Calculated properties

[DFT-r2SCAN] InSbTe4 (space group C2/m), (010) surface, 8.6 Å film (remark: doubtful: it includes the strain energy of another functional's geometry): γ_surf = 0.24 J/m^2
[DFT-r2SCAN] NpPd₂Ge₂ (space group I4/mmm), (100) facet, 6.2 Å thin film (remark: doubtful: it includes the strain energy of another functional's geometry): γ_surf = 1.29 J/m^2
[DFT-PBEsol] Ti₂Mo₆Al (space group C2/m), (001) facet, 9.6 Å thin film: γ_surf = 2.84 J/m^2
[PET-OMat-S (machine-learned potential)] Zr₄C₂SbS (space group P-6m2), (11-20) facet, 5.1 Å thin film: γ_surf = 1.83 J/m^2
[DFT-PBEsol] Ba₂NiN₂ (space group I4/mmm), (001) facet, 12.6 Å thin film: γ_surf = 0.55 J/m^2
[SevenNet-l3i5 (machine-learned potential)] ordered Sr₀.₂₅Ca₀.₇₅Cu (space group P3m1), (11-20) facet, 6.2 Å thin film: γ_surf = 0.44 J/m^2
[DFT-PBEsol] BaPdAs (space group P-6m2), (11-20) facet, 4.3 Å thin film: γ_surf = 0.86 J/m^2
[r2SCAN+D4] La₂Si₂O₇ (space group C2/m), (110) facet, 5.7 Å thin film: γ_surf = 1.08 J/m^2
[DFT (LDA)] Pt₄Ni (space group I4/m), (110) facet, 4.3 Å thin film (remark: doubtful: it includes the strain energy of another functional's geometry): γ_surf = 2.99 J/m^2
[DFT-PBEsol] Ge₉C (space group Imm2), (100) facet, 3.8 Å thin film: γ_surf = 0.78 J/m^2
[DFT-PBEsol] LaFe₂Si (space group R-3m), (11-20) facet, 8.1 Å thin film: γ_surf = 1.79 J/m^2
[DFT-r2SCAN] HgSnS (space group P21/m), (010) surface, 9.9 Å film (remark: doubtful: it includes the strain energy of another functional's geometry): γ_surf = 0.29 J/m^2
[HISS] Au₂InSn (space group R3m), (11-20) facet, 7.9 Å thin film (remark: doubtful: it includes the strain energy of another functional's geometry): γ_surf = 0.46 J/m^2
[rev-vdW-DF2] CaPt₃P (space group I4mm), (100) facet, 8.0 Å thin film (remark: doubtful: it includes the strain energy of another functional's geometry): γ_surf = 1.35 J/m^2
[DFT (LDA)] CsKS (space group P4/nmm), (100) facet, 12.6 Å thin film (remark: doubtful: it includes the strain energy of another functional's geometry): γ_surf = 0.29 J/m^2
[DFT-r2SCAN] Ni6Zn2C (space group Fm-3m), (111) surface, 16.6 Å film: γ_surf = 2.15 J/m^2
[DFT (LDA)] Ag₂SbTe₂Se (space group Cmc2₁), (010) facet, 10.8 Å thin film (remark: doubtful: it includes the strain energy of another functional's geometry): γ_surf = 0.23 J/m^2
[PET-MAD-S 1.6 (machine-learned potential)] BeZnTe₂ (space group Pmc2₁), (010) facet, 14.3 Å thin film: γ_surf = 0.37 J/m^2
[mBEEF] NaBaAgSnSe₄ (space group I-4), (100) facet, 7.4 Å thin film (remark: doubtful: it includes the strain energy of another functional's geometry): γ_surf = 0.21 J/m^2
[DFT-r2SCAN] Fe₃Co (space group P4/nmm), (100) facet, 8.4 Å thin film: γ_surf = 2.78 J/m^2
[HSEsol] MgNi2Cu3 (space group R-3m), (0001) surface, 18.8 Å film (remark: doubtful: it includes the strain energy of another functional's geometry): γ_surf = 1.27 J/m^2
[r2SCAN+SOC] Ru4Ir (space group R-3m), (10-11) surface, 6.9 Å film (remark: doubtful: it includes the strain energy of another functional's geometry): γ_surf = 3.15 J/m^2
[SevenNet-0 (machine-learned potential)] In2GaAl2As5 (space group C2), (100) surface, 9.2 Å film: γ_surf = 0.64 J/m^2
[DFT-PBEsol] Au₃Zn (space group P-6m2), (11-20) facet, 5.8 Å thin film: γ_surf = 1.08 J/m^2